C vacancy near the SiO$_2$-covered polar faces of 4H-SiC, 3.8 Å into the 4H-SiC from interface 1, the Si face, (0001), of 4H-SiC against SiO2 / HISS (remark: one site in one model; shallow levels aren't counted) / stable charge with the Fermi level at the VBM of 4H-SiC 2 e / stable charge with the Fermi level at the CBM of 4H-SiC -2 e